According to DFT-PBEsol, ordered Hf0.5Zr0.5NiGe (space group #31) has an average DOS within approximately ±0.4 eV of the Fermi level of 0.439 states/eV per atom and a ΔH_mix relative to HfNiGe (Pnma) and ZrNiGe (Pnma) of 0.593 meV/atom. At the DFT-r2SCAN level, a Si_Rh× center (5-fold site) in SrRh6Ge3Si (space group #187) (calculated in a cell of 33 atoms) shows an average DOS within approximately ±0.4 eV of the Fermi level of 0.377 states/eV per atom. At the MS2 level, Ti4BiSb3 (space group #146) shows an average DOS within approximately ±0.4 eV of the Fermi level of 0.606 states/eV per atom. According to DFT-r2SCAN, an Au_Pd center in PdAg5 (space group #65) (1 in every 6 substituted) (remark: doubtful) has an average DOS within approximately ±0.4 eV of the Fermi level of 0.265 states/eV per atom. According to DFT-PBEsol, a Sc_Au center in gold (space group #225) (1 in every 27 substituted) has an average DOS within approximately ±0.4 eV of the Fermi level of 0.336 states/eV per atom. At the mBEEF level, Fe substituting for Al in Ti2AlC MAX phase (space group P63/mmc) (1 in 8) shows an average DOS within approximately ±0.4 eV of the Fermi level of 0.506 states/eV per atom, a degree of spin polarisation around EF of -5.44 %, a total magnetic moment per cell of 2.468 Bohr magnetons and a highest spin magnetic moment among all atomic sites of 2.895 Bohr magnetons. At the HISS level, a Vac_Co× center in Hf2CoNiSi2 (space group #160) (calculated in a cell of 24 atoms) shows an average DOS within approximately ±0.4 eV of the Fermi level of 0.120 states/eV per atom, a degree of spin polarisation around EF of -32.94 %, a total magnetic moment per cell of 2.868 Bohr magnetons and a highest spin magnetic moment among all atomic sites of 1.119 Bohr magnetons. At the DFT-HSE06 level, a Ga_Nb center in 2H-niobium diselenide (1 in every 8 substituted) shows an average DOS within approximately ±0.4 eV of the Fermi level of 0.344 states/eV per atom. According to DFT-HSE06, In substituting for Ga (site 3 of 3) in Sr2IrPt3Ga4 (space group C222) (1 in 12) has an average DOS within approximately ±0.4 eV of the Fermi level of 0.341 states/eV per atom. At the optPBE-vdW level, Co7Ag3 (space group #38) shows an average DOS within approximately ±0.4 eV of the Fermi level of 1.052 states/eV per atom, a degree of spin polarisation around EF of -68.36 % and a highest spin magnetic moment among all atomic sites of 1.725 Bohr magnetons. At the DFT-PBEsol level, a Pd_Pt center in BaMgPt2Al (space group #119) (1 in every 10 substituted) shows an average DOS within approximately ±0.4 eV of the Fermi level of 0.448 states/eV per atom. At the MS-B86bl level, a Vac_Si× center (site 2 of 4) in NbW3Si8 (space group #123) (calculated in a cell of 48 atoms) shows an average DOS within approximately ±0.4 eV of the Fermi level of 0.275 states/eV per atom. According to DFT-PBEsol, a Ga_C× center in TiMo2GaC2 (space group #194) (calculated in a cell of 48 atoms) has an average DOS within approximately ±0.4 eV of the Fermi level of 0.413 states/eV per atom. According to SOGGA, a Nb_Ta center in TaSnPtS6 (space group #1) (1 in every 4 substituted) (remark: doubtful: the cells may differ in a second way, such as a distortion that only some of them made, so their differences needn't come from the stated change) has an average DOS within approximately ±0.4 eV of the Fermi level of 0.261 states/eV per atom. According to DFT-PBEsol, NpRh3 (space group #166) has an average DOS within approximately ±0.4 eV of the Fermi level of 2.078 states/eV per atom, a degree of spin polarisation around EF of 63.07 %, a Voigt–Reuss–Hill shear modulus of 79.74 GPa, an E_Hill of 214.3 GPa, an elastic stiffness c11 of 336.9 GPa and an elastic stiffness c12 of 175.7 GPa. According to DFT (LDA), Ca10InHg5 (space group #8) (intermediate pair configuration) has an average DOS within approximately ±0.4 eV of the Fermi level of 0.938 states/eV per atom. According to DFT-r2SCAN, Zr8Pt2In3Ga3 (space group I4/mmm) (remark: doubtful: the cells may differ in a second way, such as a distortion that only some of them made, so their differences needn't come from the stated change) has an average DOS within approximately ±0.4 eV of the Fermi level of 0.632 states/eV per atom and a ΔH_mix relative to Zr4PtIn3 (P4/mmm) and Zr4PtGa3 (P4/mmm) of 25.22 meV/atom. According to DFT (LDA), a neutral Y vacancy (site 2 of 3) in Y4As3Te (space group Pmmm) (32-atom cell) has an average DOS within approximately ±0.4 eV of the Fermi level of 0.198 states/eV per atom. According to DFT-r2SCAN, a Pd_Cu center (next to 5 In and 9 Ni) in Ni5Cu3In4 (space group #156) (1 in every 9 substituted) has an average DOS within approximately ±0.4 eV of the Fermi level of 0.546 states/eV per atom. According to DFT-HSE06, Sr2RuRhO6 (space group #148) has an average DOS within approximately ±0.4 eV of the Fermi level of 0.002 states/eV per atom and a highest spin magnetic moment among all atomic sites of 1.737 Bohr magnetons. According to DFT-HSE06, Ti4MoRu3 (space group #123) has an average DOS within approximately ±0.4 eV of the Fermi level of 0.441 states/eV per atom. According to optB88-vdW, an As_Se center (site 2 of 3) in TiMoSe3Te (space group #156) (1 in every 12 substituted) has an average DOS within approximately ±0.4 eV of the Fermi level of 0.514 states/eV per atom. At the DFT-HSE06 level, Ti6Zn5CoN2 (space group #74) (dopants far apart) shows an average DOS within approximately ±0.4 eV of the Fermi level of 0.512 states/eV per atom. According to DFT-r2SCAN, Al substituting for Si (site 2 of 4) in Sn4Si4C5Ge3 (space group P1) (1 in 8) has an average DOS within approximately ±0.4 eV of the Fermi level of 0.071 states/eV per atom. According to SOGGA, B substituting for C (next to 1 C) in YC2 (space group C2/m) (1 in 16) has an average DOS within approximately ±0.4 eV of the Fermi level of 0.211 states/eV per atom. According to DFT-PBEsol, CoPtNi2Al4 (space group I4/mmm) has an average DOS within approximately ±0.4 eV of the Fermi level of 0.499 states/eV per atom, a degree of spin polarisation around EF of -11.37 % and a highest spin magnetic moment among all atomic sites of 0.680 Bohr magnetons. According to DFT-HSE06, an O_N center (next to 2 Ru) in La2RuN3 (space group #71) (1 in every 15 substituted) (remark: doubtful: the run may have ended in a false, metastable or unconverged electronic or spin state) has an average DOS within approximately ±0.4 eV of the Fermi level of 0.246 states/eV per atom. According to DFT-HSE06, Ti5Mo2C7 (space group #166) has an average DOS within approximately ±0.4 eV of the Fermi level of 0.198 states/eV per atom. According to DFT-r2SCAN, SrNi12B6 (space group #166) has an average DOS within approximately ±0.4 eV of the Fermi level of 0.491 states/eV per atom. At the HISS level, a Vac_Sc× center in Mg2Sc2Au2AgZn (space group #115) (calculated in a cell of 32 atoms) shows an average DOS within approximately ±0.4 eV of the Fermi level of 0.421 states/eV per atom. According to r²SCAN+rVV10, La12Pd25PtZn8 (space group Pm-3m) has an average DOS within approximately ±0.4 eV of the Fermi level of 0.381 states/eV per atom. At the HISS level, CuZrP2 (space group #129) shows an average DOS within approximately ±0.4 eV of the Fermi level of 0.219 states/eV per atom.